Computed values

Q: What does r2SCAN on HSE06 geometries give for ruthenium replacing aluminum (RuAl) in AlN (charge -1, spin 1, about C3v symmetry, nucleus: Al with 4 N at 1.86 to 1.93 Å, 3.21 Å from the atom with the most spin, mean of 3 alike) (remark: the ground state is unsure; the isotropic part lacks core polarization)?
A: The isotropic ²⁷Al hyperfine coupling a is 5.58 MHz and the axial ²⁷Al hyperfine coupling b (A∥ = a + 2b) is 0.53 MHz.

Q: What does DD-PBE0 on HSE06 geometries give for the hafnium–zirconium complex (HfAl–ZrAl) in alpha-Al2O3 in #167 (charge -1, spin 1/2, about C1 symmetry, nucleus: Al with 6 O at 1.74 to 2.06 Å, 3.33 Å from the atom with the most spin, mean of 2 alike) (remark: the isotropic part lacks core polarization)?
A: The isotropic ²⁷Al hyperfine coupling a is 18.2 MHz and the axial ²⁷Al hyperfine coupling b (A∥ = a + 2b) is 1.09 MHz.